Simulation summary

With HSE, we obtain for the Y<sub>Al</sub>-B<sub>Al</sub> complex in AlN (aluminum nitride) (charge -1, spin 1/2, about Cs symmetry, nucleus: Al with 4 N at 1.89 to 1.92 Å, 3.13 Å from the atom with the most spin, mean of 2 alike) a quadrupole coupling eQVzz/h of ²⁷Al of -2.41 MHz, a field-gradient asymmetry η of 0.86, a net spin on the atom (in its Voronoi cell) of 0.017 electrons, a net s spin on the atom (in its PAW sphere) of 0.004 electrons, a net p spin on the atom (in its PAW sphere) of 0.004 electrons and a net d spin on the atom (in its PAW sphere) of 0.002 electrons. With PBE0-D3(BJ)/SMD//B3LYP-D4, we obtain for HF-mediated Si–O bond scission in the SiO<sub>2</sub> model cluster SiF<sub>3</sub>-OSiH<sub>3</sub> in water (6 additional explicit water molecules, 1 M etchant, associative mechanism) (remark: this method missed its lab check; no saddle was found, so a constrained structure stands in for it) a Gibbs energy of the first transition state relative to the separated reactants (Si-F forms, 25 °C) of 34.6 kJ/mol. With r2SCAN+rVV10, we obtain for a 5-atom W nanocluster on the (101) face of α-cristobalite SiO<sub>2</sub> carrying 2.4 Me3SiO groups/nm² and 2.4 OH groups/nm² (remark: a lower structure may have been missed; this method missed its lab check; reactions weren't searched for, so a lower one may exist) an energy of a form that breaks surface bonds, relative to the lowest intact form of -4.25 eV. Calculations on the band of the antisymmetric N-C stretch of CH3 bonded to N (mixed with the rock of CH3 bonded to N; the lower in wavenumber of 2 such; one mode per cell) at the reacting site after the step SiMe3(NMe2) → SiMe3* + NMe2* on clean W(110) (cell area 1.1 nm²) with r2SCAN+rVV10 (remark: such values missed their lab check in r2SCAN+rVV10; the product may have lower forms) yield a harmonic wavenumber of 1015 cm-1 and a harmonic wavenumber with D in place of H of 794 cm-1. With r²SCAN, we obtain for the Si3≡C• center with its central C replaced by As near the polar-face 4H-SiC/SiO<sub>2</sub> interface (distance from interface 2 1.0 Å, within 4H-SiC, (000-1) C-face in contact with SiO<sub>2</sub>) (remark: one site in one model; shallow levels aren't counted) a stable charge across the gap of 4H-SiC of 0.00 e. With HSE, we obtain for an O vacancy holding one H (charge 0; as H on metal; the missing O was bonded to 3 Ga; nearest metals Ga at 1.8 Å, Ga at 1.9 Å, Ga at 2.5 Å, Ga at 3.0 Å and Zn at 3.0 Å) in amorphous Ga-Zn oxide (Ga:Zn = 5:1) (remark: not checked against measurements; a learned potential made the glass) an energy relative to the mean of the two neighbouring charge states (positive if this form is never stable) of 0.99 eV. Calculations on Gd on C's site in C (Fd-3m) (neutral, 1 unpaired electron, 1e20 defects/cm³) with r2SCAN + T-matrix and Boltzmann transport (remark: this method missed its lab check; leaves out scattering by the defect's spin or reorientation; the force constants are rough; its structure depends on the supercell's size) yield a lattice thermal conductivity at 200 K of 258 W/(m K), a lattice thermal conductivity at 400 K of 314 W/(m K) and a lattice thermal conductivity at 600 K of 311 W/(m K). With harmonic transition-state theory on RPBE//rev-vdW-DF2, we obtain for the bond scission of adsorbed CHCCHCHCO that gives CHCCHCHC* and O* on iridium (100) a log10 of the forward rate constant in s⁻¹ (200 °C) of 3.1, a log10 of the forward rate constant in s⁻¹ (300 °C) of 4.8, a log10 of the forward rate constant in s⁻¹ (400 °C) of 6.0 and a log10 of the backward rate constant in s⁻¹ (300 °C, per site at unit coverages) of 7.9. Calculations on Al(Me-amd)Cl2 adsorbed on Al/Ir-terminated IrAl(110) (Me-amd: N,N'-dimethylacetamidinate) with optB88-vdW//rev-vdW-DF2 (remark: the same calculation in rev-vdW-DF2 missed its lab check on binding energies) yield a harmonic free energy of adsorption at 10 Pa (300 °C) of -0.14 eV and a harmonic free energy of adsorption at 10 Pa (400 °C) of 0.19 eV. Calculations on the reaction GaBr2* + F* + SiBr4(g) → GaBr3* + SiFBr3(g) at a top Ga atom (originally bonded to 5 F) on GaF3(01-12) at its fivefold site (2.01 nm² cell) with ωB97M-V//r2SCAN+rVV10 (remark: not checked against measurements; a state may be metastable) yield a reaction energy of the ligand's uptake of 0.25 eV. Calculations on Y on Hf's site next to interstitial H in monoclinic HfO2 (P21/c) (net spin 1 μB at charge +1 and 0 μB at charge 0) with HSE (remark: from an extrapolated curve; such values missed their lab check) yield a relaxation energy (charge +1, from the geometry of charge 0) of 1.02 eV and a Huang Rhys factor (charge +1, from the geometry of charge 0) of 33. With rev-vdW-DF2, we obtain for the CH<sub>2</sub>C(O)CHC(CH)O/Rh(100) adsorption system a net Bader charge on the adsorbate of -0.95 e, a work function change on adsorption (one adsorbate per 1.16 nm²) of -0.39 eV and a highest harmonic wavenumber of the adsorbate of 3089 cm-1. Calculations on an ordered monolayer of the phosphonic acid C18H39O3P (R-PO(OH)2 → RPO3H* + ½ H2, R = octadecyl) on bare (0001) surface of θ-TaN ending in an Ta layer (3.84 molecules/nm², 2 per cell) with rev-vdW-DF2 (remark: not checked against measurements) yield a work function of the uncoated surface of 5.26 eV. With harmonic transition-state theory on RPBE//rev-vdW-DF2, we obtain for Hf(NH<sub>2</sub>)F<sub>3</sub>(a) → HfF<sub>3</sub>(a) + NH<sub>2</sub>(a), HfN(100), Hf/N termination a log10 of the forward rate constant in s⁻¹ (200 °C) of 3.5, a log10 of the forward rate constant in s⁻¹ (300 °C) of 5.3, a log10 of the forward rate constant in s⁻¹ (400 °C) of 6.5 and a log10 of the backward rate constant in s⁻¹ (300 °C, per site at unit coverages) of 10.8. Calculations on the inward O diffusion step at the CoAl(110) surface terminated by Al and Co (initial state: most stable subsurface site down to 2.15 Å, final state: most stable site 2.15–4.3 Å deep, moving atom: the most weakly adsorbed of 3 O per cell (4.4 nm⁻²), others remain adsorbed) with r2SCAN+rVV10 on rescaled rev-vdW-DF2 geometries (remark: not checked against measurements; the slab may have a lower magnetic state; not the effective barrier, as the route passes a lower minimum that would trap the atom) yield an energy of the saddle point relative to the starting site (without zero-point energy) of 1.74 eV. With DD-r2SCAN, we obtain for the N<sub>i</sub>-Sn<sub>Si</sub> complex in Si (silicon) (M<sub>tot</sub> = 0 μ_B at q = +1, M<sub>tot</sub> = 1 μ_B at q = 0) (remark: from an extrapolated curve; such barriers missed their lab check, and real ones can be far lower) a classical capture barrier from the configuration-coordinate curves (electron capture at charge +1) of 0.65 eV. With HSE06 on r2SCAN geometries, we obtain for an O atom (bonded to 1 In and 2 Zn; 3.14 Å from the defect) at an O vacancy (charge +2; the missing O was bonded to 1 Ga and 3 Zn; nearest metals Zn at 2.2 Å, Ga at 2.2 Å, Zn at 2.2 Å, Zn at 2.6 Å and Ga at 3.2 Å) in amorphous In-Ga-Zn oxide (In:Ga:Zn = 2:1:3) (remark: such values missed their lab check; a learned potential made the glass; includes a lasting rearrangement of the glass) a quadrupole coupling C_Q of ¹⁷O of 4.55 MHz. Calculations on Cl elimination, SiClN(C(CH<sub>3</sub>)(NCH<sub>3</sub>))(CH<sub>3</sub>)* → SiN(C(CH<sub>3</sub>)(NCH<sub>3</sub>))(CH<sub>3</sub>)* + Cl*, on Sc/Si-terminated ScSi(010) (c < a < b axis convention) with rev-vdW-DF2 (remark: this method missed its lab check; no saddle was found on the path) yield an energy of the proposed path's top above the adsorbed reactant of 0.00 eV. Calculations on a Ga atom (bonded to 5 O; 3.22 Å from the defect) at an O vacancy with one H 2.7 Å away (charge -1; as H on metal; the missing O was bonded to 2 In and 1 Ga; the metals nearest to the vacant site are In at 1.5 Å, Ga at 1.7 Å, In at 2.9 Å, Zn at 3.2 Å and In at 3.3 Å) in amorphous mixed oxide of indium, gallium and zinc in the atomic proportions 3:1:1 with r²SCAN (remark: such values missed their lab check; a learned potential made the glass; metals trap two of the electrons, and in HSE06 such forms are almost never as stable as charge +1; includes a lasting rearrangement of the glass) yield a quadrupole coupling C_Q of ⁷¹Ga of -15.8 MHz and a field-gradient asymmetry η of 0.26. Calculations on solid C8H18Cl2N2Sb2 (SMILES CC(C)(C)[N]1[Sb]2([Cl])=[Sb]1([Cl])[N]2C(C)(C)C) (molecular crystal, sp. gr. P21/c, Z(primitive) = 12) with r2SCAN-D4//rev-vdW-DF2 (remark: the same calculation in rev-vdW-DF2 missed its lab check on differences between like compounds; the crystal's bond lengths may be wrong, to judge by measurements; the molecule's bonding changes as it leaves the crystal; the crystal's structure is less sure, from a coarse mesh) yield a static sublimation energy (no vibrations) of 97.0 kJ/mol, a sublimation enthalpy at 298 K (estimated as the static energy minus 2RT) of 92.0 kJ/mol and a D4 dispersion part of the static sublimation energy of 68.5 kJ/mol. Calculations on the recoil ejection of H from the surface of Ge(100)-(2×1), with one SH and one H on each dimer, and every SH on the same side of the row (kick along the outward normal to the H atom, which has 1 H-Ge bond to the surface and lies 0.89 Å below the highest atom, 1.28 nm² cell at 0 K) with r²SCAN (remark: on a coarse k-mesh that may miss the band edges) yield a calculated band gap of the slab (before the kick) of 1.40 eV. With PBEsol at r2SCAN's lattice, we obtain for the O<sub>i</sub>-P<sub>Ge</sub> complex in zincblende Si<sub>0.5</sub>Ge<sub>0.5</sub> (ordered alloy, charge state -1, C2v symmetry) a mean distance from O to 2 Si neighbours (for the defect's O, 64-site cell, one k-point) of 1.744 Å and a mean distance from P to 2 Si neighbours (for the defect's P, 64-site cell, one k-point) of 2.291 Å. Calculations on Ni(iPr-AMD)2/Al(C<sub>2</sub>H<sub>5</sub>)<sub>3</sub> thermal ALD of Ni<sub>2</sub>Al<sub>3</sub> on Al-terminated Ni<sub>2</sub>Al<sub>3</sub>(10-11) (doses: 10 Pa for 2 s then 100 Pa for 10 s, with 5 s purges, iPr-amd: N,N'-diisopropylacetamidinate) with a mean-field microkinetic model on optB88-vdW//rev-vdW-DF2 (worse than guessing on published processes) (remark: this model missed its lab check; the precursor already loosens a ligand as it lands; the model has no sink for the precursor's carbon, so any that stays limits growth; saturation is unsure, as dense layers rebuild the surface; growth, off the film's composition, with solid C favoured; the co-reactant alone keeps depositing its own metal) yield a net Al growth per cycle (400 °C) of 5.0 atoms/nm² and a net Ni growth per cycle (400 °C) of 0.68 atoms/nm². Calculations on an O atom (bonded to 3 In and 1 Ga; 3.51 Å from the defect) at interstitial H (charge -1; as H on metal; nearest metals Ga at 1.5 Å, Ga at 2.5 Å, Ga at 2.7 Å, In at 2.9 Å and In at 3.2 Å) in amorphous In-Ga-Zn oxide (In:Ga:Zn = 2:3:1) with r²SCAN (remark: not checked against measurements; a learned potential made the glass; usually not the lowest form at this charge; without the cell's charged background, about 0.2 eV higher per unit of positive charge; with the core hole its sign may differ) yield an initial-state O 1s binding-energy shift (relative to its element's mean in the defect-free film) of -0.36 eV and an initial-state O 1s binding-energy shift (relative to the same atom without the defect) of -0.21 eV.